DFT results

Al2BiSbO8 [Immm] by r2SCAN → hole mass (harmonic mean over directions) 1.320 m_e, highest zone-centre vibration of the computed cell 771.8 cm⁻¹, energy of mixing from AlBiO4 and AlSbO4 in the Cmmm structure 6.636 meV/atom
Ti₄IrRh₃Sb₄ [No. 215] by PET-OMAD-S (machine-learned potential) → shear modulus (Hill average) 49.22 GPa, Young's modulus (Hill average) 131.7 GPa, highest zone-centre vibration of the computed cell 267.6 cm⁻¹, energy of mixing from TiRhSb and TiIrSb in the F-43m structure -0.647 meV/atom, Poisson's ratio (Hill average) 0.338, longitudinal speed of sound in a polycrystal 4.797 km/s